Computed values

Ag2Cu3F8 (C2/m), (110) surface, 15.3 Å film
functional: r2SCAN+rVV10
remark: doubtful: it includes the strain energy of another functional's geometry
surface energy per unit area: 0.37 J/m^2

Zn2Pd3Ti (P4/mmm), neutral Ti-on-Zn antisite defect (TiZn), 24-atom supercell, referenced to the pure elements
functional: r2SCAN+rVV10
remark: doubtful: it includes the strain energy of another functional's geometry
energy of formation: 0.11 eV

(001)-oriented V2Hf2C3 surface (C2/m), 14.9 Å thin film
functional: r2SCAN
remark: doubtful: it includes the strain energy of another functional's geometry
surface energy per unit area: 2.30 J/m^2

(11-20)-oriented InNi2PdSb surface (P3m1), 8.4 Å thin film
functional: r2SCAN
computed band gap Eg: 0.00 eV

TlCdInBr6, (11-20) film, about 10 Å thick, with I for the outermost Br
functional: HISS+SOC
electron affinity χ: 3.66 eV

(100)-oriented SnNi2LaP surface (P4/nmm), 10.6 Å thin film
functional: vdW-DF-cx
electronic DOS in a window of about ±0.2 eV centered on the Fermi energy: 0.664 states/eV per atom

Ga3In4N7 (Cm), substitutional As on the N site (AsN) (site 6 of 7), on 1 of 21 sublattice sites
functional: PBE0+SOC
computed maximum gap around the Fermi energy: 1.000 eV
computed occupied-unoccupied gap: 1.000 eV

Mg9AgIn2 (P4/mmm), Hg substituting for In, 1 in 8
functional: AM05
electronic DOS in a window of about ±0.4 eV centered on the Fermi energy: 0.414 states/eV per atom

Hf4NbN5 (I4/m), neutral Hf vacancy, 30-atom cell
functional: r2SCAN+SOC
electronic DOS in a window of about ±0.4 eV centered on the Fermi energy: 0.256 states/eV per atom

Sc4BiS2 (P21/m), neutral Sc vacancy (4-fold site), 28-atom cell, from the pure elements
functional: PBEsol
energy of formation: 1.98 eV

Rh2TiGe (I4/mmm)
functional: optB88-vdW
electronic DOS in a window of about ±0.4 eV centered on the Fermi energy: 0.514 states/eV per atom

SnAlBa2As (P21/m)
functional: revPBE0
computed band gap Eg: 1.16 eV

Ga3CuNd (I4mm)
functional: HSE06
net spin moment: 0.62 μ_B/atom

MnO (R-3m), Fe substituting for Mn, under -3.6% of biaxial strain in the (0001) plane, 1 in 14
functional: HSE06
computed occupied-unoccupied gap: 2.796 eV
net μ_spin per cell: 1 μ_B
largest single-site spin moment (m_max): 4.497 μ_B

(100)-oriented InPd2La2 surface (P4/mbm), 7.8 Å thin film
functional: MVS
computed band gap Eg: 0.00 eV

Al2BP2As (I-4m2)
functional: mBEEF
reciprocal of the direction-averaged inverse hole effective mass: 0.317 m0

Ba4Ni (Fdd2), neutral H interstitial, 30-atom cell
functional: PBEsol
electronic DOS in a window of about ±0.4 eV centered on the Fermi energy: 0.932 states/eV per atom

Ti4HfN5 (I4/mmm), substitutional Zr on the Hf site (ZrHf), on 1 of 5 sublattice sites
functional: r2SCAN
substitution energy E_sub: 0.14 eV

(110)-oriented ZnCoMn2 surface (F-43m), 6.0 Å thin film
functional: MACE-MPA-0 (machine-learned potential)
surface energy per unit area: 1.70 J/m^2

BiAg4Ca4Sb3 (Pm)
functional: PBEsol0
mixing energy relative to CaAgSb and CaAgBi in the Pnma structure: 1.122 meV/atom

(100)-oriented Al3PdSr surface (I4mm), 8.7 Å thin film
functional: HSE06
remark: doubtful
electronic DOS in a window of about ±0.2 eV centered on the Fermi energy: 0.399 states/eV per atom

(110)-oriented Al2Co3Mg surface (P4/mmm), 6.1 Å thin film
functional: PBEsol
surface energy per unit area: 2.26 J/m^2

(110)-oriented AlNiPdRh surface (F-43m), 4.2 Å thin film
functional: r2SCAN
remark: doubtful
workfunction: 4.70 eV

Cu2In3Ga (P-4m2), Sn substituting for In (site 2 of 3), 1 in 12
functional: PBEsol
substitution energy E_sub: -0.07 eV